First-principles data

1. trigonal NbMo2 (P-3m1), (10-10) facet, 15.5 Å thick film: r²SCAN+rVV10 density of states within about 0.2 eV of the Fermi level 0.671 states/eV per atom
2. Lu (P63/mmc), (0001) surface, 8.0 Å film: DFT-PBEsol density of states within about 0.2 eV of the Fermi level 2.125 states/eV per atom
3. Ta, (111) film, about 13 Å thick, with Au for the outermost Ta: DFT (r2SCAN) density of states within about 0.2 eV of the Fermi level 1.173 states/eV per atom
4. monoclinic ZrSnSe4 (C2/m), freestanding sheet, 2-layer stack: r²SCAN+rVV10 density of states within about 0.2 eV of the Fermi level 0.176 states/eV per atom
5. HfSnSe4 (C2/m): DFT (LDA) density of states within about 0.2 eV of the Fermi level 0.265 states/eV per atom
6. Fe2CoNi (P4/mmm), (110) surface, 8.2 Å film: DFT (LDA) density of states within about 0.2 eV of the Fermi level 0.939 states/eV per atom, largest spin moment on one atom 2.847 μB
7. 1T-chromium ditelluride, freestanding sheet, 1 ML: rev-vdW-DF2 density of states within about 0.2 eV of the Fermi level 0.636 states/eV per atom, spin polarisation near the Fermi level 69.24 %, largest spin moment on one atom 2.643 μB
8. hexagonal zirconium(III) nitride (ZrN) (P63/mmc), (10-10) facet, 11.1 Å thick film: WC density of states within about 0.2 eV of the Fermi level 0.381 states/eV per atom
9. orthorhombic ScNbSe2Te2 (Pmn21), freestanding sheet, 1 ML: optB88-vdW (remark: doubtful) density of states within about 0.2 eV of the Fermi level 0.320 states/eV per atom
10. orthorhombic Pd2GeSi (Pmn21), (100) facet, 6.9 Å thick film: DFT-PBEsol density of states within about 0.2 eV of the Fermi level 0.351 states/eV per atom
11. monoclinic MoReS4 (Cm), freestanding sheet, 2-layer stack: DFT-PBE density of states within about 0.2 eV of the Fermi level 0.462 states/eV per atom
12. CuSnO2 (P4mm): PBE+D2 density of states within about 0.2 eV of the Fermi level 0.414 states/eV per atom, mean Fermi velocity 3.521 10⁵ m/s
13. orthorhombic Nb2MoSi6 (C222): DFT-PBEsol density of states within about 0.2 eV of the Fermi level 0.340 states/eV per atom
14. Ag2CuAl2, film, in (001) orientation,, approximately 9 Å in thickness, {110}-oriented with respect to the parent tetragonal axes: LDA (VWN) density of states within about 0.2 eV of the Fermi level 0.315 states/eV per atom
15. RuCoSi2 (P4/mmm): DFT-PBEsol density of states within about 0.2 eV of the Fermi level 0.456 states/eV per atom, mean Fermi velocity 3.888 10⁵ m/s
16. Cu3Au-type ZrIr3, (111) facet, 6.9 Å thick film: DFT (LDA) density of states within about 0.2 eV of the Fermi level 1.159 states/eV per atom
17. cubic europium sulphide (EuS) (Fm-3m), (110) facet, 12.1 Å thick film: DFT (r2SCAN) density of states within about 0.2 eV of the Fermi level 1.080 states/eV per atom, spin polarisation near the Fermi level 94.62 %, largest spin moment on one atom 6.584 μB
18. ZrSi2 (Cmcm): DFT-PBE density of states within about 0.2 eV of the Fermi level 0.231 states/eV per atom
19. L12 Ni3Mn (Pm-3m), (111) facet, 8.1 Å thick film: DFT-PBE density of states within about 0.2 eV of the Fermi level 1.150 states/eV per atom, spin polarisation near the Fermi level -12.86 %, largest spin moment on one atom 3.487 μB
20. tetragonal TaWO4 (I41md), (110) facet, 7.4 Å thick film: DFT (r2SCAN) density of states within about 0.2 eV of the Fermi level 0.197 states/eV per atom
21. hexagonal HfZr (P-6m2), (11-20) facet, 6.4 Å thick film: DFT-PBE (remark: doubtful) density of states within about 0.2 eV of the Fermi level 1.110 states/eV per atom
22. monoclinic CaYAgGe (C2/m), (100) facet, 5.5 Å thick film: rev-vdW-DF2 density of states within about 0.2 eV of the Fermi level 0.636 states/eV per atom
23. rock salt columbium carbide, (001) facet, 9.0 Å thick film: DFT (r2SCAN) density of states within about 0.2 eV of the Fermi level 0.367 states/eV per atom
24. BiPd (P63/mmc): DFT-PBE density of states within about 0.2 eV of the Fermi level 0.492 states/eV per atom, mean Fermi velocity 8.469 10⁵ m/s
25. orthorhombic RhCo (Pmmn), (100) facet, 5.2 Å thick film: DFT (r2SCAN) density of states within about 0.2 eV of the Fermi level 0.982 states/eV per atom, spin polarisation near the Fermi level -50.92 %, largest spin moment on one atom 2.188 μB
26. trigonal FeNiCu (P3m1), (11-20) facet, 6.2 Å thick film: DFT (r2SCAN) density of states within about 0.2 eV of the Fermi level 0.692 states/eV per atom, spin polarisation near the Fermi level -56.16 %, largest spin moment on one atom 3.126 μB
27. tetragonal Fe4Ni (I4/m), (110) facet, 8.9 Å thick film: DFT-PBEsol density of states within about 0.2 eV of the Fermi level 1.170 states/eV per atom, spin polarisation near the Fermi level -61.87 %, largest spin moment on one atom 2.903 μB
28. L12 Ni3Pd, (111) facet, 6.3 Å thick film: DFT (r2SCAN) density of states within about 0.2 eV of the Fermi level 0.925 states/eV per atom, spin polarisation near the Fermi level -77.10 %, largest spin moment on one atom 1.022 μB
29. CuSe (F-43m), (110) surface, 3.8 Å film: DFT (r2SCAN) density of states within about 0.2 eV of the Fermi level 1.024 states/eV per atom
30. hcp copper: vdW-DF-cx density of states within about 0.2 eV of the Fermi level 0.333 states/eV per atom, mean Fermi velocity 9.632 10⁵ m/s
31. hexagonal barium silicide (BaSi2) (P6/mmm), (11-20) facet, 12.3 Å thick film: PBE+D3(BJ) density of states within about 0.2 eV of the Fermi level 0.312 states/eV per atom
32. monoclinic AuAl (P21/m), (100) facet, 12.8 Å thick film: PBE+D3(BJ) density of states within about 0.2 eV of the Fermi level 0.270 states/eV per atom